DFT results

Ge(110) surface with each topmost Ge atom bonded to one H atom, etch step (*Ge)(*GeH)GeF2 + H2O(g) → (*Ge)GeF2(OH) + *GeH2 (H2O breaking the Ge-Ge chain bond; once the site has reacted with 1 HF), 1.36 nm² surface cell by r²SCAN+rVV10 => product Ge-O bond length (new bond) 1.78 Å, product Ge-H bond length (new bond) 1.53 Å